Simulation summary

Task: estimate the DFT (r2SCAN) result for RuIrPd [P3m1].
Answer: density of electronic states g(E) within roughly 0.4 eV on either side of the Fermi level 1.018 states/eV per atom

Q: What does BEEF-vdW give for the neutral Ru_Co defect in ZrRuCo2B [P4/mmm] (30-atom cell, chemical potentials of the pure elements) (remark: doubtful: it includes the strain energy of another functional's geometry)?
A: The defect formation energy is 0.1 eV.

In the lab, PuSb (Fm-3m) shows an ordered moment of 0.63 μB (for Pu).
Q: What does DFT (PBEsol) give for rock-salt PuSb?
A: The density of electronic states g(E) within roughly 0.2 eV on either side of the Fermi level is 4.207 states/eV per atom, the ⟨vF⟩ is 0.672 10⁵ m/s, the spin polarisation near the Fermi level is 97.26 % and the maximum site-projected spin moment is 4.842 μ_B.

Task: estimate the MS0 result for the neutral V_Ir defect (site 2 of 3) in ordered LaIr2Sb0.5As1.5 [P-4m2] (30-atom cell, chemical potentials of the pure elements) (remark: doubtful: it includes the strain energy of another functional's geometry).
Answer: defect formation energy 0.3 eV